{"formula": "Cl-terminated Si(001)-2×1 (except at the reaction site)", "case": "reaction Si3H8(g) → SiH(SiH3)2* + H* (dissociative adsorption) at the two atoms of one dimer (bare Si and bare Si), 2.36 nm² supercell", "xc": "r2SCAN+rVV10", "μz(TS) − μz(initial surface) per cell with z pointing out of the surface [e Å]": 0.39, "net charge on the reacting H atom from Hirshfeld population analysis of the transition state [e]": -0.06, "change in the cell's outward dipole (with the products adsorbed, from the surface before the step) [e Å]": 0.12}
{"formula": "amorphous oxide with a metal composition of In:Ga:Zn = 4:1:1", "case": "In atom (bonded to 5 O; to 6 O without the defect; 2.83 Å from the defect) at an O vacancy holding one H (charge +1; as H on metal; the missing O was bonded to 3 In and 1 Ga; nearest metals In at 2.2 Å, In at 2.3 Å, Zn at 2.8 Å, In at 2.8 Å and Ga at 3.3 Å)", "xc": "DFT-r2SCAN", "remark": "such values missed their lab check, which had only other elements; a learned potential made the glass", "QCC C_Q for In-115 [MHz]": 137, "EFG tensor asymmetry": 0.56}